1. wurtzite magnesium telluride: hybrid DFT (HSE06) total magnetic moment per atom 0.00 μ_B/atom
2. Al2Ge2Sc in P-3m1, trigonal: DFT (r2SCAN) total magnetic moment per atom 0.00 μ_B/atom
3. Zr4O5N2 in Amm2: DFT (r2SCAN) total magnetic moment per atom 0.00 μ_B/atom
4. Cd3SSe2 in Immm, orthorhombic: r2SCAN+rVV10 total magnetic moment per atom 0.00 μ_B/atom